Calculated properties

crystal, symmetry, system, method, result, measured
tetragonal MgTi, "P4/nmm, tetragonal", -, HSE06, DOS within ~0.2 eV of E_F 0.347 states/eV per atom, -
cubic SnNiNb, "F-43m, cubic", at 4.5 GPa, HSE06, V/N 17.1 Å3/atom, -
tetragonal ZnAu2Pd, "I-4m2, tetragonal", on the lattice of NiAu2Zn, HSEsol, computed band gap E_g 0.00 eV, -
monoclinic ordered GaSe0.25S0.75, "Cm, monoclinic", -, r²SCAN+rVV10+SOC, V/N 22.4 Å3/atom, -
tetragonal Rh6TaHf, "P4/mmm, tetragonal", -, BLYP, computed band gap E_g 0.00 eV, -
triclinic TlScLi2S2Se2, "P1, triclinic", -2.25% uniaxial strain along [010], r²SCAN, computed lowest direct bandgap 2.134 eV, -
tetragonal AgNb2Ta3, "P4/mmm, tetragonal", -, AM05, V/N 17.5 Å3/atom, -
tetragonal ordered Sr0.5Ca0.5S, "P4/mmm, tetragonal", -, r²SCAN+D3(BJ), V/N 25.1 Å3/atom, -
hexagonal InAg5, "P-62m, hexagonal", -, MACE-MPA-0 (machine-learned potential), V/N 18.7 Å3/atom, -
BaO2, Immm, -, MACE-MPA-0 (machine-learned potential), formation energy -1.99 eV atom⁻¹, BaO2 (I4/mmm): formation enthalpy -630.1 kJ/mol (298 K)
rhombohedral Ga4InP2As3, "R3m, rhombohedral", +2.4% biaxial strain in the (0001) plane, HSE06, a-axis lattice constant 4.114 Å; c-axis lattice parameter 48.77 Å; theoretical density 4.742 g/cc; mean nearest-neighbor separation 2.436 Å; min. As–1NN distance 2.462 Å; distance from arsenic to the furthest atom in its first coordination sphere 2.642 Å, -
rhombohedral Fe3VZr2, "R-3m, rhombohedral", at 16 GPa, PBEsol, DOS within ~0.2 eV of E_F 0.941 states/eV per atom; spin polarization near E_F -19.79 %; largest on-site spin moment 0.586 μB, -